First-principles data

r²SCAN+rVV10 predicts that F-43m GaN(110) on Pnma SrSnO3(001) has a work of separation W_sep of 2.57 J/m2, a smallest cross-interface atomic separation of 1.84 Å and an interface dipole Δ of 0.309 eV.

DFT (r2SCAN) predicts that Mg1 Rh2 W1 (Fm-3m) has a total magnetic moment per atom of 0.34 μ_B/atom.

r²SCAN+rVV10 with HSE06 band edges gives ScAs(100)/Ca4P2O(001) (remark: this method failed a lab check: a barrier's change between two metals on one substrate) an electron barrier height of 1.08 eV and a hole barrier height of 0.960 eV.

r²SCAN+rVV10 predicts that tetragonal MoO2(101)/AlP(110) (remark: this method failed a lab check: work of separation) has a work of separation W_sep of 1.48 J/m2.

r²SCAN+rVV10 gives BaMoO3(110)/Pb2O3(100) a smallest cross-interface atomic separation of 2.52 Å and an interface dipole Δ of -0.590 eV.

r²SCAN+rVV10 with HSE06 band edges gives a P(010)/LaGaO3(100) heterostructure a VBM of the film relative to the substrate of 2.82 eV and a CBM of the film relative to the substrate of -2.29 eV.

HSE06 with r²SCAN's spin-orbit shift gives PtTeSe on SnSe2 a calculated Eg(bottom layer) of 1.45 eV and a calculated Eg(top layer) of 1.13 eV.

r²SCAN+rVV10 gives P63/mmc Ti2InN(0001) on Fm-3m Ba2MgWO6(110) a smallest cross-interface atomic separation of 2.04 Å and an interface dipole Δ of 2.00 eV.

r²SCAN+rVV10 with HSE06 band edges predicts that TmIn3(111)/BaMg2As2(0001) (remark: this method failed a lab check: a barrier's change between two metals on one substrate; 4f levels left out) has an electron barrier height of 0.424 eV and a hole barrier height of 1.15 eV.

DFT (r2SCAN) predicts that B4 Co1 Fe3 (Pm) has a bulk modulus B of 238 GPa.

r²SCAN+rVV10 with HSE06 band edges predicts that ScNi2(110)/AlGaAs2(100) [zincblende (110)] (remark: this method failed a lab check: a barrier's change between two metals on one substrate) has an electron barrier height of 0.944 eV and a hole barrier height of 0.806 eV.

r²SCAN+rVV10 predicts that a Cd(0001)/Sr-terminated SrHfO3(101) stack (remark: this method failed a lab check: a work of adhesion's change between two substrates) has a work of separation W_sep of 0.690 J/m2, a work of adhesion (capped at twice the metal surface energy) of 0.689 J/m2 and an angle of contact of 60.1 degrees.